DFT results

| Crystal | Space group | Case | Functional | Remark | Result |
|---|---|---|---|---|---|
| CuNiSe2S2 | No. 10 | (110)-oriented surface, 11.6 Å slab | PBE | - | work function 5.0 eV |
| Pt2Mo-type VNi2 | Immm | (001) surface, 11.3 Å film | PBEsol | - | work function 5.0 eV |
| TaNbN2 | Imm2 | - | PBE | - | lattice constant a 2.956 Å; lattice constant b 5.782 Å; lattice constant c 5.119 Å; density 11.46 g/cm³; mean distance to the nearest neighbour 2.235 Å; shortest distance between two atoms 2.234 Å |
| Cu2HfP2 | P-3m1 | (0001) surface, 6.1 Å film | PBEsol | - | mean distance to the nearest neighbour 2.288 Å; distance between the film's outermost nuclei 3.734 Å; shortest distance between two atoms 2.190 Å |
| L12 NiFe3 | - | - | LDA | - | density of states within about 0.2 eV of the Fermi level 1.139 states/eV per atom; spin polarisation near the Fermi level -70.88 %; largest spin moment on one atom 2.677 μB |
| ordered Mg0.5Zn0.5Se | No. 156 | substitutional gallium on the magnesium site (GaMg), Ga doping level: 25% | PBEsol | - | calculated widest gap near the Fermi level 1.194 eV; calculated gap between filled and empty levels 0.000 eV |
| CrAlB3 | Cm | (010) surface, 5.9 Å film | PBEsol | doubtful | surface energy 2.7 J/m² |
| YSc3B8 | P6/mmm | N substituting for B (site 1 of 2), 1 in 16 | r2SCAN | - | lattice constant a 6.305 Å; lattice constant c 3.636 Å; mean distance from the doped site to its 3 nearest neighbours 1.786 Å; change in volume per atom -1.928 % |
| NbTaAl2O8 | No. 30 | substitutional tungsten on the tantalum site (WTa), 1 of 4 replaced | r2SCAN | - | lattice constant a 4.751 Å; lattice constant b 4.473 Å; lattice constant c 11.30 Å; mean distance from the doped site to its 6 nearest neighbours 1.980 Å; change in volume per atom -0.174 % |
| CdSiCTe | No. 156 | (11-20)-oriented surface, 5.8 Å slab | PET-OMat-S (machine-learned potential) | - | surface energy 0.4 J/m² |
| BiSnCuAu | No. 156 | (11-20)-oriented surface, 6.7 Å slab | PBE | - | work function 4.4 eV |
| VTi2CN2 | No. 164 | (10-10)-oriented surface, 10.4 Å slab | PBE | doubtful | mean distance to the nearest neighbour 1.999 Å; distance between the film's outermost nuclei 9.230 Å; shortest distance between two atoms 1.826 Å |
| NaOH | - | nanosheet | PBE | - | ionization potential 5.0 eV |
| SnSb2S2Te2 | No. 166 | neutral vacant tellurium site (VTe), 28-atom host supercell, chemical potentials taken from the elemental phases | LDA | doubtful: it includes the strain energy of another functional's geometry | formation energy 1.1 eV |
| rucklidgeite (PbBi2Te4) | R-3m | neutral H interstitial, 28-atom cell | rVV10 | - | largest shift of a host atom 0.184 Å |
| Al5Co2 | No. 194 | neutral vacant aluminum site (VAl) (next to 6 Al and 6 Co), simulation box of 28 atoms | PBEsol | - | mean outward shift of the defect site's first shell of neighbours -0.066 Å; largest shift of a host atom 0.186 Å |